Simulation summary

With HISS, we obtain for CrB-type NiB a density of states within about 0.4 eV of the Fermi level of 0.172 states/eV per atom.
With r2SCAN+rVV10, we obtain for a sheet of AcSbOSe2 in P4/nmm (1 layer) an electron affinity of 4.93 eV.
Calculations on Cr substituting for Nb in Nb2In in I4/mmm (1 in 18) with HSE06 yield a substitution energy of 1.68 eV.
With MACE-MPA-0 (machine-learned potential), we obtain for the (100) surface of Ca2Rh2Sb in C2/c (9.6 Å film) a surface energy of 0.91 J/m².
Calculations on orthorhombic MgHf<sub>2</sub>In<sub>3</sub>(100) in Cmmm (8.3 Å film) with HSE06 yield a calculated band gap of 0.00 eV.
Calculations on skutterudite BaPt<sub>4</sub>Ge<sub>12</sub> with r²SCAN yield a lattice constant a of 8.718 Å. In experiments on it, a = 8.693 Å (skutterudite).
Calculations on C substituting for N in Ca2RhPdN in P4/mmm (1 in 6) with r²SCAN yield a density of states within about 0.4 eV of the Fermi level of 0.407 states/eV per atom.
With HSE06, we obtain for tetragonal RhAl<sub>8</sub>(101) in I4/mmm (10.7 Å film) (remark: doubtful: it includes the strain energy of another functional's geometry) a surface energy of 1.07 J/m².
With PBEsol, we obtain for a neutral missing carbon atom (v<sub>C</sub>) (site 1 of 2) in rhombohedral Ti<sub>5</sub>Ru<sub>2</sub>C<sub>3</sub> in R-3m (40-atom cell) a density of states within about 0.4 eV of the Fermi level of 0.582 states/eV per atom.
Calculations on Sr2CN2F2 in P-3m1 with PBEsol yield a mean electron mass of 0.61 electron masses.
With PBEsol, we obtain for Mn5Co6Si in Immm an energy of formation of -0.14 eV per atom.
With LDA, we obtain for a germanium dopant on a tin site (Ge<sub>Sn</sub>) in tetragonal ordered Fe<sub>2</sub>CoSn<sub>0.5</sub>Si<sub>0.5</sub> in P-4m2 (25% Ge) a density of states within about 0.4 eV of the Fermi level of 0.841 states/eV per atom, a spin polarisation near the Fermi level of -20.56 %, a net spin moment of the cell of 39.52 μB and a largest spin moment on one atom of 2.594 μB.
With r2SCAN+SOC, we obtain for monoclinic Ti<sub>4</sub>Mo(010) in P2<sub>1</sub>/m (8.7 Å film) (remark: doubtful: it includes the strain energy of another functional's geometry) a surface energy of 2.04 J/m².
Calculations on the (010) surface of BaSr4O5 in C2/m (7.3 Å film) with HSE06 yield a calculated smallest direct gap of 2.775 eV.
With PBEsol, we obtain for trigonal ordered In<sub>0.75</sub>Al<sub>0.25</sub>As(11-20) in P3m1 (6.3 Å film) an electron affinity of 4.35 eV.
With r²SCAN, we obtain for a neutral missing sulfur atom (v<sub>S</sub>) (next to 2 Nb and 1 Ni) in monoclinic NiNb<sub>2</sub>S<sub>6</sub> in C2/m (27-atom cell, from the pure elements) (remark: doubtful: it includes the strain energy of another functional's geometry) a defect formation energy of 2.27 eV.
With HSE06+BSE, we obtain for orthorhombic La<sub>3</sub>Si<sub>2</sub>CO<sub>9</sub>F<sub>3</sub> in Amm2 a refractive index at 589 nm with excitons of 1.835.
Calculations on cubic HgSnBi<sub>2</sub>(110) in Fm-3m (10.8 Å film) with HISS+SOC yield a work function of 4.18 eV.
With r²SCAN, we obtain for a zinc dopant on a copper site (Zn<sub>Cu</sub>) (next to 6 Co, 2 Cu and 4 Pt) in orthorhombic Co<sub>3</sub>Pt<sub>2</sub>Cu<sub>3</sub> in Pmmm (1 in 12) a density of states within about 0.4 eV of the Fermi level of 0.492 states/eV per atom, a spin polarisation near the Fermi level of -53.35 %, a net spin moment of the cell of 26.59 μB and a largest spin moment on one atom of 2.119 μB.
Calculations on hexagonal SrMgGa<sub>4</sub>(11-20) in P-6m2 (4.4 Å film) with vdW-DF3-opt2 yield a work function of 3.87 eV.
With r²SCAN, we obtain for orthorhombic Pt<sub>2</sub>GeBi in Pbcm a density of states within about 0.4 eV of the Fermi level of 0.429 states/eV per atom.
With SCAN+rVV10, we obtain for Hf3SnSe8 in P2/m a volume of 25.6 Å³ per atom.
With PBEsol+DMFT, we obtain for tetragonal TiCo<sub>5</sub>Al<sub>4</sub>(101) in P4/mmm (5.6 Å film) a largest lasting moment of a d shell in the paramagnet of 0.948 μB, a largest instantaneous moment of a d shell of 1.608 μB and a mass enhancement of the quasiparticles of 1.928.
Calculations on tetragonal Pt<sub>5</sub>AlSn in P4/mmm with TM yield a density of states within about 0.4 eV of the Fermi level of 0.505 states/eV per atom.